Computed values

At the EAM (force field) level, Ni3Fe in Pmmn (-3% biaxial strain in the (001) plane, other dimensions held) shows an E(ε) − E(0) of 21.25 meV per atom and a half-trace of the in-plane stress tensor (compression negative) of -10.72 GPa. At the rev-vdW-DF2 level, trigonal NbMo3Se6Te2 in #156 (under biaxial strain of -1.6% in the (0001) plane) shows an E(ε) − E(0) of 6.981 meV per atom and a half-trace of the in-plane stress tensor (compression negative) of -3.156 GPa. At the rMS-RPBEl level, cubic Hf3N4 in #220 (under biaxial strain of +3% in the (110) plane) shows an E(ε) − E(0) of 19.91 meV per atom and a half-trace of the in-plane stress tensor (compression negative) of 8.959 GPa. According to PET-MAD-S 1.6 (machine-learned potential), trigonal YLuAl2O6 in #164 (+2% uniaxial deformation along [1-100]) has an E(ε) − E(0) of 2.672 meV per atom and a σ (uniaxial, tension positive) of 3.724 GPa. At the DFT (PBEsol) level, Ga2ScAl3N4P2 in Cm (+1% biaxial strain in the (001) plane) shows an E(ε) − E(0) of 1.758 meV per atom and a half-trace of the in-plane stress tensor (compression negative) of 2.025 GPa. At the DFT (r2SCAN) level, RuRhCo2Al4 in I4/mmm (+0.75% biaxial strain in the (001) plane) shows an E(ε) − E(0) of 1.741 meV per atom and a half-trace of the in-plane stress tensor (compression negative) of 3.027 GPa. At the PET-MAD-S 1.6+D3(BJ) (machine-learned potential) level, Po3AsP in P2/c (+2.25% biaxial strain in the (100) plane) shows an E(ε) − E(0) of 2.757 meV per atom and a half-trace of the in-plane stress tensor (compression negative) of 0.612 GPa. At the SOGGA level, orthorhombic ordered Zr0.75Ti0.25Se2 in #65 (+3% strain along the [010] axis, no transverse cell relaxation) shows an E(ε) − E(0) of 10.10 meV per atom and a σ (uniaxial, tension positive) of 4.282 GPa. At the PET-OMat-S (machine-learned potential) level, rhombohedral Al4ZrTi2O12 in #148 (-3% uniaxial deformation along [11-20]) shows an E(ε) − E(0) of 7.975 meV per atom and a σ (uniaxial, tension positive) of -8.436 GPa. According to HSE03, V3Co in Pm-3n (+2% uniaxial strain along [110]) has an E(ε) − E(0) of 4.248 meV per atom and a σ (uniaxial, tension positive) of 5.655 GPa. According to DFT (r2SCAN), monoclinic KNaZn3O4 in #8 (under biaxial strain of +2.25% in the (001) plane) has an E(ε) − E(0) of 4.261 meV per atom and a half-trace of the in-plane stress tensor (compression negative) of 2.294 GPa. According to DFT (PBEsol), monoclinic Hf2FeCo6 in #12 (under biaxial strain of +3% in the (010) plane) (remark: doubtful) has an E(ε) − E(0) of 20.80 meV per atom. According to MEAM (force field), cubic FeAl in #221 (-2% uniaxial deformation along [110]) has an E(ε) − E(0) of 1.818 meV per atom and a σ (uniaxial, tension positive) of -2.208 GPa. At the DFT (PBEsol) level, Sc5GaN6 in C2/m (+3% biaxial strain in the (001) plane, other dimensions held) (remark: doubtful: two programs disagree under PBEsol) shows an E(ε) − E(0) of 30.15 meV per atom. According to hybrid DFT (HSE06), tetragonal BaCu2O2 in #141 (under biaxial strain of -3% in the (110) plane) (remark: doubtful: two programs disagree under PBEsol) has an E(ε) − E(0) of 10.61 meV per atom. At the r²SCAN+rVV10 level, Ba2Sr4N3H3 in C2/m (+1% biaxial strain in the (010) plane) shows an E(ε) − E(0) of 1.023 meV per atom and a half-trace of the in-plane stress tensor (compression negative) of 0.797 GPa. According to PET-MAD-S 1.6 (machine-learned potential), PtN2 in Pa-3 (+0.8% biaxial strain in the (001) plane) has an E(ε) − E(0) of 2.681 meV per atom and a half-trace of the in-plane stress tensor (compression negative) of 5.685 GPa. At the PET-OMAD-S (machine-learned potential) level, tetragonal Li4Sr4Bi3Sb in #107 (+1.5% strain along the [100] axis, no transverse cell relaxation) shows an E(ε) − E(0) of 1.299 meV per atom and a σ (uniaxial, tension positive) of 0.956 GPa. At the EAM (force field) level, orthorhombic Ti7CoCu8 in #25 (+1.5% uniaxial deformation along [001]) shows an E(ε) − E(0) of 0.294 meV per atom and a σ (uniaxial, tension positive) of 0.435 GPa. According to PET-OMat-S (machine-learned potential), hexagonal Fe2Ni7 in #189 (under biaxial strain of +2.4% in the (10-10) plane) has an E(ε) − E(0) of 11.73 meV per atom and a half-trace of the in-plane stress tensor (compression negative) of 6.705 GPa. At the PBEsol+D3(BJ) level, orthorhombic ordered KLi2Sb0.5As0.5 in #25 (under biaxial strain of +1.5% in the (001) plane) shows an E(ε) − E(0) of 1.743 meV per atom and a half-trace of the in-plane stress tensor (compression negative) of 0.851 GPa. According to rev-vdW-DF2, orthorhombic SnPtO4 in #65 (under biaxial strain of -0.75% in the (100) plane) has an E(ε) − E(0) of 2.505 meV per atom and a half-trace of the in-plane stress tensor (compression negative) of -4.186 GPa. According to PET-MAD-S 1.6 (machine-learned potential), hexagonal BaRuO3 in #186 (under biaxial strain of -1.5% in the (10-10) plane) has an E(ε) − E(0) of 4.360 meV per atom and a half-trace of the in-plane stress tensor (compression negative) of -3.013 GPa. According to DFT (r2SCAN), B19 VPt (+3.6% strain along the [100] axis, no transverse cell relaxation) (remark: doubtful) has an E(ε) − E(0) of 23.58 meV per atom.